DFT results

Q: What does HSE06 (partly with r2SCAN force constants) + T-matrix and Boltzmann transport give for substitutional vanadium on the Si site in 4H-SiC (defects of charge +1 on quasi-cubic Si sites of the 4H lattice, mean over crystal directions, ignoring scattering by free carriers) (remark: the same calculation in r2SCAN missed its lab check on dopants that give free carriers; the defect's scattering is probably a little low; from a small supercell, whose images affect the defect strongly)?
A: The lattice thermal conductivity (LTC) with 1 × 10^17 defects/cm^3 at T = 300 K is 471 W m-1 K-1, the κL at 300 K with 1 × 10¹⁸ defects/cm³ is 465 W m-1 K-1, the lattice thermal conductivity (LTC) with 1 × 10^19 defects/cm^3 at T = 300 K is 418 W m-1 K-1, the lattice thermal conductivity at 300 K for a defect concentration of 1 × 10²⁰ cm⁻³ is 267 W m-1 K-1 and the κL at 300 K with 1 × 10²¹ defects/cm³ is 117 W m-1 K-1.

Q: What does a collision-limit estimate on r2SCAN-D4//PBE0-D3(BJ) give for the gas-phase reaction AlF3(PMe3) → AlF3 + PMe3 (remark: not checked against measurements)?
A: The upper-bound log10 k(p→∞) at 200 °C, with k in s⁻¹ is 0.7, the upper-bound log10 k(p→∞) at 300 °C, with k in s⁻¹ is 3.7 and the upper-bound log10 k(p→∞) at 400 °C, with k in s⁻¹ is 5.8.